Computed values

## gaseous W(OMe)3⁺, singlet, cation of: trimethoxotungsten
ωB97X-D3(BJ) results
distance between the central W atom and a coordinating O atom: 1.776 angstrom
oxygen–tungsten–oxygen angle: 120 degrees